First-principles data

- tetragonal TiNb₂MoCo₈ (P4̄m2, No. 115): MACE-MPA-0 (machine-learned potential) volume per atom 12.6 Å3/atom
- Ga3As2Sb (I-4m2): PET-OMat-S (machine-learned potential) c44 42.90 GPa, Voigt-Reuss-Hill Poisson ratio ν_VRH 0.241, Vickers hardness H_V from an empirical formula 5.018 GPa, polycrystalline longitudinal sound velocity 4.349 km/s, shear sound speed (polycrystalline) 2.540 km/s, θ_D^el 283.7 K
- orthorhombic CoPbH₃ (Cmcm, No. 63): rVV10 volume per atom 11.7 Å3/atom
- trigonal WMoS₃Se (P3m1, No. 156), -1.5% uniaxial strain parallel to [0001]: HSE06@PBE calculated E_g 1.12 eV
- orthorhombic NaAgH₂O₂ (Pma2, No. 28), under biaxial strain of +2.4% in the (010) plane, other dimensions fixed: vdW-DF-cx CBM effective mass 0.67 mₑ
- trigonal In₂GaAl₃N₆ (P3m1, No. 156): r2SCAN hole eff. mass (directional harmonic avg.) 0.619 mₑ
- trigonal ZrSnSSe₃ (P3m1, No. 156), -2.4% isotropic strain within the (0001) plane: r2SCAN+rVV10 calculated direct band gap 1.108 eV
- NbMoSe₄, 2D sheet: GFN1-xTB (tight binding) N(E) within ~0.2 eV of E_F 0.731 states/eV per atom